Simulation summary

formula	space group	system	measured	functional	remark	result
monoclinic W2GaCuO8	P2	-1.5% (001) biaxial strain	-	PET-MAD-S 1.6+D3(BJ) (machine-learned potential)	-	atomic volume 10.4 Å³ per atom
trigonal CO2	P3_221	-	-	PBE	doubtful: it includes the strain energy of another functional's geometry	relative total energy (P6222 phase taken as zero) -158.6 meV/atom
orthorhombic PbSn2In3La2	Pmmm	-	-	PET-MAD-S 1.6 (machine-learned potential)	-	bulk modulus B 43 GPa
rhombohedral Ge2SiC	R3m	at p = 8 GPa	-	MACE-MPA-0 (machine-learned potential)	-	atomic volume 14.3 Å³ per atom
AlBN2	R3m	-	-	PBEsol	-	ε_s 10.1
trigonal Sn2AuNi3	P-3m1	-	-	MACE-MPA-0 (machine-learned potential)	-	min. optical phonon freq. at Γ (imag. as negative) 65.69 cm⁻¹
triclinic Ga2Ge4O11	P-1	-	-	r2SCAN+D3(BJ)	-	formation energy from the elements -1.85 eV atom⁻¹
cubic PbHfSr2O6	Fm-3m	-	-	PBE	-	calculated electronic band gap 2.42 eV
reidite (ZrSiO4)	-	+1% (100) biaxial strain	-	rigid-ion Morse (force field)	-	strain energy per atom 2.926 meV/atom; half-trace of the in-plane stress tensor (compression negative) 4.594 GPa
rhombohedral ZnCu	R-3m	ε_biax = +2.25% in the (0001) plane, all other strains zero	unstrained ZnCu (Pm-3m): band gap = 0 eV (metallic, no gap)	PBE	-	calculated electronic band gap 0.00 eV
CaZn3O4	Pm	-	-	PBE	-	calculated density 4.604 g/cm³; mean nearest-neighbour (NN) spacing 2.013 Å; length of lattice vector a 5.378 Å; b-axis lattice constant 3.410 Å; c lattice constant 5.905 Å; conventional unit-cell parameter β 90.67 deg
monoclinic Al3GaAs4	Cm	-	-	LDA	-	directionally averaged hole effective mass (harmonic mean) 0.230 m₀
tetragonal IrO2	P4_2/mnm	-1.6% axial strain in the [100] direction	-	PBE	-	electronic DOS in a window of about ±0.2 eV centered on the Fermi energy 0.510 states/eV per atom; strain energy per atom 0.963 meV/atom; uniaxial stress (+ tensile, − compressive) -1.624 GPa
orthorhombic W2VTa3N6	Pmm2	+1.5% (001) biaxial strain	-	r2SCAN	-	calculated electronic band gap 0.00 eV
monoclinic InSb3Se2Te4	Pm	at the lattice parameters of BiSb3Se2Te4	-	PBE+D3(BJ)	-	mean nearest-neighbour (NN) spacing 2.931 Å; avg. NN distance at the In site (6 neighbors) 2.949 Å
cubic FeMgZnH6	F-43m	-	-	PBEsol	-	relative permittivity ε_r (electronic contribution, averaged over directions) 6.960; directionally averaged long-wavelength refractive index 2.638; n_e − n_o 0.000